2×1-reconstructed Si(001) with rebonded SB steps, otherwise H-terminated, reaction Si2Cl6(g) → Si2Cl5* + Cl* (dissociative adsorption) at two neighbouring rebonded atoms at a step's foot (bare Si and bare Si), lateral cell area of 4.73 nm² | r2SCAN+rVV10 (remark: the saddle covers only part of the step) | ZPE contribution to the surface reaction barrier Ea, referenced to the adsorbed reactant -0.01 eV | difference in zero-point energy between the transition state and the separated reactants 0.00 eV